Computed values

compound & space group & case & functional & remark & result \\
\hline
amorphous phase of In-Ga-Zn-O with 3:1:2 cation stoichiometry & - & O atom (bonded to 1 Ga and 2 Zn; 2.77 Å from the defect) at an O vacancy holding one H (charge +1; as H on metal; the missing O was bonded to 2 In and 2 Zn; nearest metals Zn at 1.9 Å, In at 2.1 Å, In at 2.9 Å, Zn at 3.1 Å and Ga at 3.1 Å) & r2SCAN meta-GGA & not checked against measurements; a learned potential made the glass; without the cell's charged background, about 0.2 eV higher per unit of positive charge; with the core hole its sign may differ & O 1s binding energy shift without final-state effects, relative to the O average in the defect-free film 0.30 eV; O 1s binding energy shift in the initial-state approximation, relative to the same atom without the defect -0.04 eV \\
free-standing (001) slab of monoclinic (P21/c) Hf$_{0.5}$Zr$_{0.5}$O$_2$ with 6 cation layers & - & alternating Hf and Zr planes, 2 HF adsorbed per 27 Å² cell on each surface & r2SCAN+rVV10 & not checked against measurements & surface stress along the 5.11 Å cell edge (tensile positive) -0.40 N/m; diagonal component of the surface stress tensor perpendicular to the 5.11 Å lattice vector (tension taken as positive) 0.25 N/m; abs. shear surface stress (along the 5.11 Å cell axis) 0.60 N/m \\
In$_2$O$_3$(111) (bixbyite, hydroxylated, 3.4 bridging OH/nm²) & - & band of the symmetric C-H stretch of CH3 bonded to Si (3 modes per cell) at the reacting site after the step O-H* + SiMe3(NMe2) → O-SiMe3* + HNMe2, in-plane cell area of 1.8 nm² & rev-vdW-DF2 & not checked against measurements; the product may have lower forms & I$_{IR}$ per cell (E ⊥ surface) 3.2 km/mol \\
S at the Σ13 symmetric tilt grain boundary of fcc Cu with boundary plane (510) and tilt axis [001] & - & 1 solute atom per 0.98 nm² & RPBE & the same calculation in r2SCAN missed its lab check & E$_{seg}$ at the most favorable segregation site, relative to a substitutional site in bulk Cu (negative if bound) -0.90 eV \\
Mo(HBr)(NH2)Br adsorbed on Mo/N-terminated β-Mo2N(001) & - & - & RPBE//rev-vdW-DF2 & the same calculation in rev-vdW-DF2 missed its lab check; some starts fell apart, so it may be short-lived & reaction energy to form it from solid molybdenum and gaseous HBr, NH$_3$ and H$_2$ -1.30 eV \\
amorphous SiO$_2$ dried to 1.4 free OH per nm², with strained Si atoms exposed & - & HfCl4 adsorbed on a full inhibitor layer of aniline (bound by aniline → C6H6N* + H*; 1.4 per nm²), A = 1.45 nm² per cell & rev-vdW-DF2//r2SCAN+rVV10 & not checked against measurements; one patch of a glass that a learned potential made; the slab has a lower form & adsorption energy for molecular (undissociated) adsorption, negative if favorable -0.90 eV \\
MnP-type NiSi & Pnma, no. 62 & vacancy-assisted diffusion of substitutional Nb on Ni sites, path: the lowest for long-range travel along one line & RPBE & a rival form or path lies close; not checked against measurements & lowest eigenvalue of the saddle-point elastic dipole tensor relative to the orientation-averaged ground state (positive for lattice expansion) -4.1 eV; second-largest eigenvalue of the migration dipole tensor P$_{sad}$ − ⟨P$_{gs}$⟩, ground state averaged over its orientations, positive sign for dilation -0.8 eV; largest principal value of the saddle-point elastic dipole tensor relative to the orientationally averaged ground-state dipole tensor (positive for lattice expansion) 15.4 eV \\
O_i in amorphous InGaZnO$_4$ with a low mass density of 5.24 g/cm³ & - & q = -1, O bound to In (2.22 Å), In (2.30 Å) and In (2.41 Å) & r2SCAN meta-GGA & a learned potential made the glass & Bader charge on that O atom -0.84 e \\
the reaction AlH3Cl* → AlH3* + Cl* on Al-terminated Al3Ti(110) & - & - & optB88-vdW//rev-vdW-DF2 & this method puts whole depositions too far uphill & reaction energy for separately adsorbed reactants and products 0.11 eV \\
ligand detachment from adsorbed Ir(cyclo[CCHCHCHCH])(cod) to form Ir(cod)* and cyclo[CCHCHCHCH]* on Ir(211) & - & cod: 1,5-cyclooctadiene & RPBE//rev-vdW-DF2 & this method puts whole depositions too far uphill & reaction energy for separately adsorbed reactants and products -0.21 eV \\
gaseous AlH3(PMe3) & - & name: trihydrido(trimethylphosphine)aluminium & r2SCAN-D4//ωB97X-D3(BJ) & not checked against measurements; the ion is at best metastable & VDE of the anionic complex of weakly interacting fragments 1.42 eV \\
gas-phase reaction Hacac → CH3CCC(CH3)O + H2O & - & Hacac: acetylacetone (enol) & r2SCAN+rVV10//PBE0-D3(BJ) & not checked against measurements & ΔH_298K of reaction 208.5 kJ/mol \\
SiC & P6$_3$mc, no. 186 & interstitial F at the core of the basal 90° Shockley partial dislocation with C core atoms, 4H polytype, Burgers vector 1/3⟨1-100⟩, line along ⟨11-20⟩, glide plane (0001), core structure: glide set, with the single-period reconstruction, one defect per 12.3 Å of line & r2SCAN meta-GGA & this method missed its lab check in Si; the clean core has a lower form, which was corrected for; the core shifts or is rebuilt, so it depends on the defects' spacing & E$_b$ to the dislocation (E$_b$ > 0 attractive), E$_F$ − E$_{VBM}$ = 0.51 eV 4.80 eV; E$_b$ to the dislocation (E$_b$ > 0 attractive), E$_F$ − E$_{VBM}$ = 2.07 eV 1.61 eV \\
monoclinic HfO$_2$ & - & Br on the O site (BrO), O sublattice position coordinated by 3 Hf atoms, mean separation 2.08 Å, total spin magnetization 1 μB (charge state +2), 0 μB (charge state +1) & DD-r2SCAN + one-dimensional multiphonon theory with HSE06 coupling & it has rearranged away from the named sites; one charge is never the lowest (negative U); the host also self-traps holes; such values missed their lab check badly, and real capture can be far faster & direct multiphonon hole capture cross-section at 300 K, charge state +1 4.8e-17 cm² \\
gas-phase dissociation SnH2(OMe2)⁺ → SnH2 + Me2O⁺ & - & - & ωB97M-V//ωB97X-D3(BJ) & not checked against measurements & reaction energy for dissociation at 0 K 3.08 eV \\
amorphous Al$_2$O$_3$ layer contacted on both sides by W(110) & - & Al atom (bonded to 3 O at 1.76 to 2.05 Å and 2 W at 2.62 to 3.13 Å; 2.3 Å into the amorphous Al2O3 from the electrode's outer plane) in a stack & PBEsol ΔSCF on r2SCAN geometries & atoms' shifts narrowly missed their lab check; one small model of the interface; the stack has a lower, rebuilt form; the shift's zero is unsure by a few tenths of an eV; the frozen core made Al's shifts 12% off in test molecules & ΔBE(Al 2p) vs. the mean in amorphous Al$_2$O$_3$ at 3–5.5 Å from the metal -1.42 eV; initial-state contribution to the Al 2p core-level shift relative to the mean line in the amorphous Al$_2$O$_3$ at 3 to 5.5 Å from the metal -0.60 eV; Al 2p final-state shift vs. the mean BE in a-Al$_2$O$_3$ at 3–5.5 Å from the metal -0.82 eV \\
solid-state Fe(C$_5$H$_5$)$_2$ & - & crystal of discrete molecules packed in P21/c, 2 f.u. in the primitive cell & rev-vdW-DF2 & this method missed its lab check on differences between like compounds; probably too high, as the crystal has no thermal expansion or disorder & ΔS$_{subl}$ (T = 298 K, P = 1 bar) 170 J/(mol K) \\
AlMe2Cl/Si(111):H with one H on every top Si atom & - & adsorbed as the whole molecule, 0.87 per square nanometre & r2SCAN+rVV10 & - & Bader charge on the adsorbate (net, positive for electron loss) 0.00 e; change in vacuum level on adsorption 0.38 eV \\
gas-phase reaction Lu(NMe2)3 → LuH(NMe2)2 + MeN=CH2 & - & - & transition-state theory on ωB97M(2)//PBE0-D3(BJ) & not checked against measurements; the saddle lies below the separated products & log10[k∞(200 °C)/s⁻¹] -1.3; log10[k∞(300 °C)/s⁻¹] 2.3; log10[k∞(400 °C)/s⁻¹] 4.8 \\
gas-phase dissociation GeH(vinyl) → GeH + C2H3 & - & - & CCSD(T)//ωB97X-D3(BJ) & not checked against measurements & 0 K bond dissociation energy 3.16 eV \\
interstitial C in a bcc Mo Σ27 (1 $\bar{4}$ 1)/($\bar{1}$1 $\bar{4}$ 5) asymmetric GB with 35.4° misorientation & - & site 3 of 67, sorted from most to least stable with an ML potential, 0.79 solute atoms nm⁻² & RPBE & not checked against measurements & segregation energy E$_{seg}$, referenced to the lowest-energy site in bulk Mo (negative means segregation is favorable) -2.15 eV \\
gaseous Ge(OMe)2⁻ & - & doublet, anion of: dimethoxogermanium & ωB97X-D3(BJ) & - & Ge(center)–O(ligand) distance 1.888 Å; bond angle ∠(O–Ge–O) 96 ° \\
gaseous InMe3(thf) & - & name: trimethyl(tetrahydrofuran)indium & ωB97M-V//ωB97X-D3(BJ) & not checked against measurements; the ion is at best metastable; a dipole-bound anion wouldn't show in this basis & adiabatic electron affinity (optimised anion fragmented but still loosely held together) -0.12 eV \\
adsorbed CH$_3$C(C)NH on Rh(111) & - & - & RPBE//rev-vdW-DF2 & the same calculation in rev-vdW-DF2 missed its lab check & formation energy relative to CH$_4$(g), NH$_3$(g) and H$_2$(g) 4.02 eV \\